Calculated properties

| Crystal | Space group | System | Method | Cell volume per atom [Å³ per atom] |
|---|---|---|---|---|
| triclinic Al1 Ga1 S2 Se1 Te1 Zn1 | P1 | - | PBEsol | 23.6 |
| tetragonal Ga1 Se1 Zr1 | P4/nmm | - | r2SCAN+rVV10 | 19.2 |
| monoclinic Cd4 Mg2 S1 Se4 Te1 | C2/m | - | PBEsol | 22.1 |
| orthorhombic Al1 Ga2 N2 P1 | Imm2 | - | r²SCAN | 13.7 |
| orthorhombic Mg4 O5 Zn1 | Immm | P = 6 GPa | r²SCAN | 9.0 |
| rhombohedral Mo1 P3 Ta1 W1 | R3 | - | r2SCAN+D3(BJ)-ATM | 14.7 |
| monoclinic Mo1 Nb3 | C2/m | - | PBEsol | 16.9 |
| trigonal Ga2 O6 Sn1 Zn1 | P-3m1 | - | PET-MAD-S 1.6+D3(BJ) (machine-learned potential) | 11.7 |
| monoclinic S6 Ti1 Zr1 | Pm | - | r2SCAN+D3(BJ)-ATM | 19.8 |
| trigonal Ba3 Ca1 O9 Ta2 | P-3m1 | - | OFR2 | 14.5 |
| orthorhombic Ba4 S1 Se2 Te1 | Pmmm | - | PBEsol | 35.9 |
| orthorhombic Ba1 Be1 Ca1 Sb2 | Cmc21 | P = 2 GPa | N12 | 27.5 |
| rhombohedral Cd1 Mg2 S2 Se1 | R3m | P = 4 GPa | PBEsol | 22.9 |
| BaPtAs | P-6m2 | - | r²SCAN | 26.1 |
| orthorhombic Al2 Ga1 Hf1 | Fmmm | - | PBEsol | 16.8 |
| MgLa2Ga3 | P4/mmm | - | HSE06 | 24.0 |